Calculated properties

EuGdCuO4 (I4mm)
functional: r2SCAN
formation enthalpy: -2.68 eV per atom

manganese scandium indium sulfide MnScInS4 (Imma)
functional: r2SCAN
formation enthalpy: -1.37 eV per atom

Pa1 Sb1 Te1 (P4/nmm)
functional: r2SCAN+rVV10
formation enthalpy: -0.87 eV per atom

LuNiAl4 (Cmcm)
functional: r2SCAN
formation enthalpy: -0.55 eV per atom

FeCoPd2 intermetallic (P4/mmm)
functional: r2SCAN
formation enthalpy: -0.08 eV per atom

C12H17NS (P21)
functional: r2SCAN+rVV10
formation enthalpy: -0.09 eV per atom

ordered CaMg0.5Zn0.5 (P4/mmm)
functional: r2SCAN
formation enthalpy: -0.12 eV per atom

Sc4Pd2ZnAl intermetallic (R-3m)
functional: r2SCAN
formation enthalpy: -0.65 eV per atom

Y2Cu7Ga3 intermetallic (P2/m)
functional: r2SCAN
formation enthalpy: -0.37 eV per atom

half-Heusler ErPtSb
functional: r2SCAN
formation enthalpy: -1.38 eV per atom

CaMg9Pt2 intermetallic (I41/amd)
functional: r2SCAN
formation enthalpy: -0.39 eV per atom

ZrCoNiSn (F-43m)
functional: r2SCAN
formation enthalpy: -0.40 eV per atom

CoRh intermetallic (Pmma)
functional: r2SCAN
formation enthalpy: 0.01 eV per atom

silver chloride Ag4Cl5 (P-1)
functional: r2SCAN+rVV10
formation enthalpy: -0.64 eV per atom

tin telluride Sn2Te3 (Pnma)
functional: r2SCAN+rVV10
formation enthalpy: -0.13 eV per atom

Rb3NpPu3Te8 (R-3m)
functional: r2SCAN+rVV10
formation enthalpy: -1.37 eV per atom